Simulation summary

In experiments on ZrZn2 (Fd-3m), the band gap is 0 eV (cubic Laves, MgCu2 type, a metal, no gap). r2SCAN predicts that C15 ZrZn2 (space group Fd-3m) has a theoretical E_gap of 0.0 eV.

r2SCAN predicts that BaBeSiO4 (space group Cm) has a theoretical E_gap of 5.2 eV.

r2SCAN gives ThCr2Si2-type SrCo2Si2 (space group I4/mmm, No. 139) a theoretical E_gap of 0.0 eV.

r2SCAN predicts that CaLu2O4 (space group Pnma) has a theoretical E_gap of 4.0 eV.

HSE06 gives Mg6TiO8 (space group Fm-3m, No. 225) a theoretical E_gap of 5.5 eV.

r2SCAN predicts that ZnAl4As4Se (space group R3m, No. 160) has a theoretical E_gap of 1.8 eV.

HSE06 predicts that rhombohedral BiFeO3 has a theoretical E_gap of 3.5 eV.

HSE06 predicts that SrAg2Se2 (space group P-3m1, No. 164) has a theoretical E_gap of 1.5 eV.